Simulation summary

We ran r2SCAN+rVV10 with PBEsol's Born charges and ε∞ on Ruddlesden-Popper-type Sr$_5$Ti$_4$O$_{13}$ with barium substituting for 1 of the strontium atoms in 2 formula units (stress-free, space group Amm2, the ideal Ruddlesden-Popper cell's axes a ≤ b, single domain at 0 K and fixed strain) (remark: this method missed its lab check; functionals disagree on whether it's polar; its symmetry isn't settled) and found that its a-axis large-signal dielectric constant κ for a ±1 MV/cm field swing is 179, its field-induced polarization along a at 1 MV/cm is 15.74 μC/cm² and its energy storage density at 1 MV/cm along the a axis is 4.82 J/cm³.

When rutile TiO2 with 1 Bi for Ti and 1 interstitial H in 16 formula units (lowest arrangement found, stress-free, space group P1, the ideal rutile cell's axes a ≤ b, single domain at 0 K and fixed strain) is calculated with DFT (LDA) (remark: the same calculation in r2SCAN+rVV10 missed its lab check; the rutile cell can't hold a distortion that may lower it; functionals disagree on how polar it is; the cell is polar, so this may be a frozen ferroelectric's response; undoped rutile TiO2 comes out much too soft), the secant permittivity along c between ±1 MV/cm is 239, the field-induced polarisation along c at 1 MV/cm, stiffer sense is 18.38 μC/cm², the energy storage density at 1 MV/cm in the stiffer direction along the c axis is 8.20 J/cm³, the P(1 MV/cm) − P(0) along c in the softer sense is 23.70 μC/cm² and the electrostatic energy density stored under a field of 1 MV/cm applied in the softer sense of the c axis is 10.73 J/cm³.

We ran DFT-PBEsol on perovskite-phase BaZrO$_3$ with Sn occupying 4 of the Zr sites in 8 formula units (one quasi-random cell, stress-free, space group P2/m, pseudocubic axes a ≤ b ≤ c, single domain at 0 K and fixed strain) (remark: not checked against measurements; its symmetry isn't settled) and found that its large-signal permittivity along b over ±1 MV/cm is 32.4, its b-axis polarisation at 1 MV/cm relative to zero field is 2.78 μC/cm² and its stored energy density at 1 MV/cm along the b axis is 1.39 J/cm³.

When perovskite SrTiO3 with 2 Ba for Sr and 2 Hf for Ti in 8 formula units (one quasi-random cell, stress-free, space group Cc, pseudocubic axes a ≤ b ≤ c, single domain at 0 K and fixed strain) is calculated with DFT (LDA) (remark: the same calculation in r2SCAN+rVV10 missed its lab check; seems to include a switch that may be irreversible; the cell is polar, so this may be a frozen ferroelectric's response; omits the quantum motion that keeps real SrTiO3 non-polar), the large-signal permittivity along b over ±1 MV/cm is 144, the induced polarization along b at 1 MV/cm (stiffer sense) is 6.53 μC/cm², the charged energy density for a b-axis field of 1 MV/cm with the dielectrically stiffer polarity is 2.95 J/cm³, the ΔP$_b$ from 0 to 1 MV/cm (E ∥ b, softer sense) is 18.77 μC/cm² and the stored energy density ∫E dP from 0 to 1 MV/cm along b, on the softer side of the P–E curve is 7.23 J/cm³.

We ran r2SCAN+rVV10 with PBEsol's Born charges and ε∞ on Ruddlesden-Popper-type Sr$_5$Ti$_4$O$_{13}$ with barium substituting for 4 of the strontium atoms in 2 formula units (lowest arrangement found, stress-free, space group Fmm2, the ideal Ruddlesden-Popper cell's axes a ≤ b, single domain at 0 K and fixed strain) (remark: this method missed its lab check; functionals disagree on how polar it is; seems to include a switch that may be irreversible; the cell is polar, so this may be a frozen ferroelectric's response) and found that its large-signal permittivity along b over ±1 MV/cm is 210, its induced polarization along b at 1 MV/cm (stiffer sense) is 8.89 μC/cm², its charged energy density for a b-axis field of 1 MV/cm with the dielectrically stiffer polarity is 3.66 J/cm³, its ΔP$_b$ from 0 to 1 MV/cm (E ∥ b, softer sense) is 28.08 μC/cm² and its stored energy density ∫E dP from 0 to 1 MV/cm along b, on the softer side of the P–E curve is 3.79 J/cm³.

We ran DFT-PBEsol on anatase-type TiO$_2$ with Ti-site co-doping by 2 Y and 1 Mo per 16 formula units (lowest arrangement found, stress-free, space group P1, the ideal anatase cell's axes a ≤ b, single domain at 0 K and fixed strain) (remark: the same calculation in r2SCAN+rVV10 missed its lab check; the cell is polar, so this may be a frozen ferroelectric's response) and found that its large-signal permittivity along b over ±1 MV/cm is 50.1, its induced polarization along b at 1 MV/cm (stiffer sense) is 4.28 μC/cm², its charged energy density for a b-axis field of 1 MV/cm with the dielectrically stiffer polarity is 2.12 J/cm³, its ΔP$_b$ from 0 to 1 MV/cm (E ∥ b, softer sense) is 4.42 μC/cm² and its stored energy density ∫E dP from 0 to 1 MV/cm along b, on the softer side of the P–E curve is 2.21 J/cm³.

We ran r2SCAN+rVV10 with PBEsol's Born charges and ε∞ on a (100) superlattice of anatase TiO2 and SnO2 (3 and 1 cation planes in turn, stress-free, space group Pmma, the ideal anatase cell's axes, single domain at 0 K and fixed strain) (remark: this method missed its lab check) and found that its finite-field dielectric constant along the stacking direction between ±1 MV/cm is 53.9, its change in cross-plane polarization from 0 to 1 MV/cm is 4.68 μC/cm² and its energy stored per unit volume at 1 MV/cm along the layer normal is 2.31 J/cm³.

When perovskite-type CaTiO$_3$ with 2 Ca replaced by K and 1 O removed, per 8 formula units (lowest arrangement found, stress-free, space group Pm, pseudocubic axes a ≤ b ≤ c, single domain at 0 K and fixed strain) is calculated with DFT (LDA) (remark: the same calculation in r2SCAN+rVV10 missed its lab check; the perovskite cell's tilts and polarity may come from its cation order; the cell is polar, so this may be a frozen ferroelectric's response; r2SCAN+rVV10 overestimates undoped CaTiO3's permittivity), the a-axis large-signal dielectric constant κ for a ±1 MV/cm field swing is 119, the field-induced polarization along a at 1 MV/cm is 10.47 μC/cm² and the energy storage density at 1 MV/cm along the a axis is 4.65 J/cm³.